DFT results

| formula | case | functional | remark | result |
|---|---|---|---|---|
| Ta2O5 (amorphous) | reaction Ta-O + NH3 → Ta-NH2 + H-O of one molecule with one Ta-O bond, single reaction site picked for a low TS: breaking bond 2.04 Å, first shell of attacked Ta 6 O, first shell of leaving O 2 Ta, angle at leaving atom 110° | r2SCAN+rVV10 | barely checked against measurements; a learned potential made the glass; other bonds change too; probably about 0.2 eV too low, to judge by coupled cluster on molecules; the search is unsure in glasses with a metal; the attacked bond doesn't fully break | barrier height ΔE‡ relative to the infinitely separated molecule and glass 0.13 eV |
| amorphous SiO2 with 4.1×10¹⁴ OH/cm² | reaction [CH3O3S]* + MoO2Cl2 → Cl* + [CH3O3S]MoO2Cl at a full inhibitor layer of methanesulfonic acid (bound by MeSO3H + OH* → CH3SO3* + H2O; 3.4 per nm²), less one molecule per cell,, A = 1.45 nm² per cell | HSE06-D3(BJ)//r2SCAN+rVV10 | not checked against measurements; one patch of a glass that a learned potential made; the slab has a lower form | apparent barrier (transition state vs. separated reactants) 0.81 eV; activation energy from the adsorbed state 1.64 eV; reaction energy before product desorption, relative to the separated reactants -0.53 eV; overall reaction energy, separated reactants to separated products 0.52 eV |